Calculated properties

At the r2SCAN+rVV10 level, Ca3Au2Bi (space group P-3m1, no. 164) shows a magnetization M of 0.00 μB/atom.
At the r2SCAN level, Sc2Hf3N4 (space group P-3m1, no. 164) shows a magnetization M of 0.00 μB/atom.
At the r2SCAN+rVV10 level, Na2C2O4 (space group P21/c) shows a magnetization M of 0.00 μB/atom.
At the r2SCAN level, AgCdAlTe3 (space group Cm, no. 8) shows a magnetization M of 0.00 μB/atom.
At the r2SCAN level, Ta8CN7 (space group Fm-3m) shows a magnetization M of 0.00 μB/atom.
At the r2SCAN level, V3C (space group Immm, no. 71) (remark: the magnetic order is undecided) shows a magnetization M of 0.00 μB/atom.
At the r2SCAN level, MgPd5P (space group P4/mmm, no. 123) shows a magnetization M of 0.00 μB/atom.
According to r2SCAN, Hf6N5 (space group C2/m, no. 12) has a magnetization M of 0.00 μB/atom.